Simulation summary

formula	symmetry	theory	calculated bandgap energy [eV]
cubic Cs2CaPuBr6	Fm-3m	HSE06	1.46
K4Pu3HfS8	R-3m	HSE06	0.00
KHTeOF4	P21	HSE06	6.77
monoclinic BiMgF5	P2_1/c	HSE06	6.42
triclinic C17H21N	P-1	HSE06	4.84
ZnCr2O(PO4)2	Pnma	HSE06	3.93
Cs2GaTiI6	Immm	HSE06	1.99
K3ZnBr5	I4/mcm	HSE06	4.71